First-principles data

tetragonal PuPd2GeSi in I4mm, No. 107 by r²SCAN -> 6d-projected local density of states at the Fermi level per eV per plutonium atom 0.59, 5f-projected local density of states at the Fermi level per eV per plutonium atom 2.00, 4d-projected local density of states at the Fermi level per eV per palladium atom 0.35, 4s-projected local density of states at the Fermi level per eV per germanium atom 0.037, 4p-projected local density of states at the Fermi level per eV per germanium atom 0.36, 3p-projected local density of states at the Fermi level per eV per silicon atom 0.34